{"formula": "Y2Zn2Cu", "sg": "C2/m", "xc": "DFT (PBEsol)", "density of states within about 0.2 eV of the Fermi energy [states/eV per atom]": 0.773, "G_VRH [GPa]": 25.13, "modulus of elasticity (Hill average) [GPa]": 67.83, "polycrystalline Poisson's ratio ν (Hill average)": 0.349, "isotropic aggregate V_P [km s⁻¹]": 4.182, "transverse elastic wave velocity in the polycrystal [km s⁻¹]": 2.011}
{"formula": "SrCu2O2", "sg": "I41/amd, tetragonal", "case": "-1.5% biaxial strain in the (100) plane", "xc": "DFT (PBEsol)", "harmonic mean of the directional hole effective masses [m_e]": 0.626, "E(ε) − E(0) [meV/atom]": 4.442}
{"formula": "La2Rh4IrAs3", "sg": "P-4m2, tetragonal", "xc": "r2SCAN meta-GGA", "density of states within about 0.2 eV of the Fermi energy [states/eV per atom]": 0.873}
{"formula": "Ti2VMo2", "sg": "R-3m, rhombohedral", "case": "at 6 GPa", "xc": "WC", "density of states within about 0.2 eV of the Fermi energy [states/eV per atom]": 1.255}
{"formula": "HfAuZn4", "sg": "P6/mmm, hexagonal", "case": "-1.6% uniaxial strain along [0001]", "xc": "HSE06 hybrid DFT", "computed energy gap [eV]": 0.00}
{"formula": "Pt3ZrTeSe7", "sg": "P3m1, trigonal", "case": "at 1 GPa", "xc": "HSE06+D3(BJ)", "computed energy gap [eV]": 0.00}
{"formula": "CaRh3Si2", "sg": "P6/mmm, hexagonal", "xc": "PET-MAD-S 1.6 (machine-learned potential)", "remark": "without LO-TO splitting", "maximum zone-center phonon frequency (no LO-TO splitting) [cm⁻¹]": 424}
{"formula": "Ni7AuIn4", "sg": "P-6m2", "xc": "r2SCAN meta-GGA", "V/N [A^3/atom]": 14.5}
{"formula": "Ir2Co8NiRu", "sg": "C2, monoclinic", "xc": "DFT (PBEsol)", "V/N [A^3/atom]": 11.3}
{"formula": "C2H4S2", "sg": "Pna21", "case": "+0.75% shear strain between [010] and [100]", "xc": "HSE06+D3", "remark": "doubtful: the cell may not be fully relaxed", "computed direct band gap [eV]": 3.283, "E(ε) − E(0) [meV/atom]": 0.103}
{"formula": "Mo6SnPb", "sg": "Pm-3, cubic", "xc": "DFT (PBEsol)", "V/N [A^3/atom]": 16.5}
{"formula": "SeO2", "sg": "Fm-3m", "xc": "r2SCAN+D3(BJ)", "transverse elastic wave velocity in the polycrystal [km s⁻¹]": 3.269, "Debye temperature Θ_D from the average sound velocity [K]": 498.1}
{"formula": "FeNi", "sg": "Pmma, orthorhombic", "case": "on the lattice of FePd", "experiment": "unstrained Fe0.5Ni0.5 (alloy, Fm-3m): saturation moment per atom 1.56 μB (single crystal, 300 K, disordered, volume magnetization)", "xc": "DFT-LDA", "magnetic moment [μB/atom]": 1.68}
{"formula": "Ca2Y2O4IBr", "sg": "P4mm, tetragonal", "xc": "DFT (PBEsol)", "formation energy from the elements [eV/atom]": -2.96}
{"formula": "MnFe3PtNi3", "sg": "Cm, monoclinic", "case": "+3.6% shear strain between [010] and [001]", "xc": "r2SCAN meta-GGA", "remark": "not the ground state", "computed energy gap [eV]": 0.00}
{"formula": "Nb2Co2SiGe", "sg": "P-4m2, tetragonal", "xc": "WC", "remark": "doubtful", "harmonic mean of the directional hole effective masses [m_e]": 0.560}
{"formula": "TaNi2", "sg": "Fd-3m, cubic", "xc": "DFT (PBEsol)", "formation energy from the elements [eV/atom]": -0.26}
{"formula": "Ca5Al4Sn", "sg": "P4/mmm", "xc": "DFT (PBEsol)", "V/N [A^3/atom]": 25.2}
{"formula": "Li2ZnBr2I2", "sg": "P1, triclinic", "case": "+2% uniaxial strain along [010], other dimensions held", "xc": "HSE06 hybrid DFT", "remark": "doubtful", "harmonic mean of the directional hole effective masses [m_e]": 1.318}
{"formula": "awaruite (Ni3Fe)", "xc": "RPA@PBEsol", "remark": "doubtful: it includes the strain energy of another functional's geometry", "formation energy from the elements [eV/atom]": -0.11}
{"formula": "Al3SbO7", "sg": "R3m", "xc": "DD-r2SCANH", "computed energy gap [eV]": 5.07}
{"formula": "rock-salt MgTe", "xc": "M11", "onset of the high-absorption region (α ≥ 10/μm) [eV]": 8.120, "reflectance (589 nm) [%]": 12.89, "RI at 589 nm": 2.120, "absorption index k at 589 nm": 0.000, "RI at 193 nm": 2.545, "absorption index k at 193 nm": 0.000}
{"formula": "GeTiO3", "sg": "P4mm, tetragonal", "case": "at 4 GPa", "xc": "HSE06 hybrid DFT", "computed direct band gap [eV]": 4.059, "harmonic mean of the directional hole effective masses [m_e]": 0.578}
{"formula": "Ag2CdSnSSe3", "sg": "Aem2, orthorhombic", "xc": "r2SCAN meta-GGA", "ΔE relative to the Cm configuration [meV/atom]": 41.97}